First-principles data

Compound & Space group & Case & Method & Remark & Result \\
\hline
the gas-phase dissociation MoMe(CO)3 → MoMe(CO)2 + CO & - & - & B2GP-PLYP-D3(BJ)//ωB97X-D3(BJ) & not checked against measurements & bond dissociation energy at 0 K 1.73 eV \\
V_O near the interfaces of a Hf$_{0.5}$Zr$_{0.5}$O$_2$/SiO$_2$ bilayer on Si(001) & - & 0.1 Å into the amorphous Hf0.5Zr0.5O2 from interface 2, the first interface of SiO2 with Hf0.5Zr0.5O2, total charge 0, reaction: the O vacancy + H2 → 2 H on its cations & HISS & one path at one site in one model; an end point may not be fully relaxed; not checked against measurements & energy of the initial state relative to the neutral site alone and H2 in the gas 1.17 eV; energy of the transition state relative to the neutral site alone and H2 in the gas 1.44 eV; energy of the final state relative to the neutral site alone and H2 in the gas -0.83 eV \\
reaction Rh(acac)(CO)2(g) + 27/2 H2O2(g) → Rh(s) + 7 CO2(g) + 17 H2O(g) & - & acac: acetylacetonate & ωB97M(2) with measured sublimation enthalpies & the same calculation in ωB97M-V missed its lab check & reaction enthalpy at 298 K -45.36 eV \\
Br–Nb pair (neutral atoms, isolated) & - & lowest state found, E(AB) − E(A) − E(B) & scalar-relativistic ωB97M-V & not checked against measurements & interaction energy (0.7 Å apart) 688.5 eV; interaction energy (0.8 Å apart) 428.9 eV; interaction energy (0.9 Å apart) 277.1 eV; interaction energy (1 Å apart) 181.3 eV; interaction energy (1.1 Å apart) 119.5 eV; interaction energy (1.2 Å apart) 79.24 eV \\
Si–Cd pair (neutral atoms, isolated) & - & lowest state identified, spin-unrestricted SCF & scalar-relativistic r2SCAN & - & net number of unpaired spins (0.5 Å apart) 0.00; net number of unpaired spins (0.6 Å apart) 0.00; net number of unpaired spins (0.7 Å apart) 0.00; net number of unpaired spins (0.8 Å apart) 2; net number of unpaired spins (0.9 Å apart) 2; net number of unpaired spins (1 Å apart) 2 \\
gas-phase reaction TeH(NiPr2) → Te + HNiPr2 & - & - & ωB97M(2)//PBE0-D3(BJ) & not checked against measurements; spin-orbit coupling is treated only roughly & reaction enthalpy at 298 K 49.7 kJ/mol \\
the gas-phase dissociative electron attachment e⁻ + MoOCl → MoO + Cl⁻ & - & - & ωB97M-V//ωB97X-D3(BJ) & not checked against measurements & thermochemical threshold energy at 0 K 1.15 eV \\
bilayer of a-HfO$_2$ on top of a-In$_2$O$_3$ & - & Hf atom (bonded to 6 O at 2.02 to 2.43 Å and 1 F at 2.09 Å; bonded to the added F; 0.7 Å into the amorphous HfO2 from the interface) at an O vacancy with added 2 F (charge 0; 0.8 Å into the amorphous In2O3 from the interface) in a stack & HSE06 ΔSCF & atoms' shifts narrowly missed their lab check; one small model of the interface; the frozen core made Hf's shifts 21% too large in test molecules & core-level Hf 4f binding-energy shift (relative to the same atom without the defect) 0.28 eV \\
Sn$_4$Li$_5$Na$_2$ & R-3m & relaxed using the r2SCAN functional & PBEsol & - & mean Fermi velocity 5.88 ×10⁵ m/s \\
hydroxylated bixbyite In$_2$O$_3$(111) surface with a bridging OH density of 3.4 nm⁻² & - & reaction O-H* + Sn(NMe2)4 → O-Sn(NMe2)3* + HNMe2 (first ligand exchange), 1.78 nm² surface cell & r2SCAN+rVV10 & - & length of the new Sn-O bond in the product 1.92 Å \\
the gas-phase dissociative ionization e⁻ + HfOI → HfI⁺ + O + 2 e⁻ & - & - & CCSD(T)//ωB97X-D3(BJ) & not checked against measurements & thermochemical threshold energy at 0 K 14.49 eV \\
Al$_3$Ru$_2$ & I4/mmm & $\mathrm{F_{i}}$, 1 bar F$_2$ atmosphere, in the absence of compound formation & r2SCAN+rVV10 on rescaled r2SCAN geometries & not checked against measurements; beyond the dilute limit, so only a formal value & log10 of the solubility in F atoms per host atom (100 °C) 0.8; log10 of the solubility in F atoms per host atom (400 °C) -1.1 \\